First-principles data

r2SCAN+D3(BJ)-ATM run on BaGa2S2Te2 (Cccm) (remark: doubtful: it includes the strain energy of another functional's geometry) finished: enthalpy of formation = -1.2 eV/atom
r²SCAN run on ε-iron, +2.25% shear deformation between [0001] and [1-100] finished: lowest zone-center optical phonon frequency (negative if imaginary) = 243.0 cm-1
GGA-PBEsol run on tetragonal LiAg5Sb2O8 (P-4) finished: N(E) within ~0.4 eV of EF = 0.315 states/eV per atom, maximum phonon frequency at Γ (simulation cell) = 646.7 cm-1
GGA-PBEsol run on cubic Nb3Mo5 (Im-3m) (remark: without LO-TO splitting) finished: highest optical phonon frequency at Γ = 266 cm-1
SG4 run on ZrHf3N4 (I4/mmm) (remark: doubtful: it includes the strain energy of another functional's geometry) finished: enthalpy of formation = -1.9 eV/atom
WC run on hexagonal Ca3NiAl3Si2 (P-62m) (remark: doubtful) finished: N(E) within ~0.2 eV of EF = 0.461 states/eV per atom
r2SCAN+D3(BJ) run on rhombohedral GeSbTe3 (R-3) (remark: without LO-TO splitting) finished: highest optical phonon frequency at Γ = 290 cm-1
GGA-PBEsol run on tetragonal Y3Au2Ag (P4/mmm) finished: V/N = 23 A^3/atom